Calculated properties

tetragonal LaN2STa (P4mm) / r²SCAN / binding energy per atom relative to free atoms (SOC included): 6.46 eV/atom
triclinic C12H18ClIrO (P-1) / r2SCAN+rVV10 / binding energy per atom relative to free atoms (SOC included): 4.59 eV/atom